Computed values

1. an O vacancy with added H near the interface of amorphous HfO2 on amorphous InGa3Zn2O8, 0.7 Å into the amorphous InGa3Zn2O8 from interface 1: r²SCAN (remark: one site in one model; one charge is only metastable; the passivant doesn't stay bonded at the defect; its depth differs with its charge; the same calculation in HSE06 missed its lab check) +3/+1 trap level above the valence band edge of amorphous InGa₃Zn₂O₈ 2.18 eV
2. a-Al₂O₃/a-InGa₃Zn₂O₈ interface with a nearby oxygen vacancy, at a depth of 3.0 Å in amorphous Al₂O₃ from interface 1, 3-fold coordinated by Al: HISS (remark: one site in one model; a nearby site is lower; a lower state of another sort isn't counted; a lower structure may be missing; the same calculation in HSE06 missed its lab check) +2/0 trap level above the valence band edge of amorphous InGa₃Zn₂O₈ 3.53 eV